| compound | space group | theory | average volume per atom [Å^3/atom] |
|---|---|---|---|
| trigonal AlThSbO6 | P312 | HSE06 hybrid DFT | 12 |
| monoclinic BaPt2Sn2 | P2_1/m | r2SCAN meta-GGA | 24 |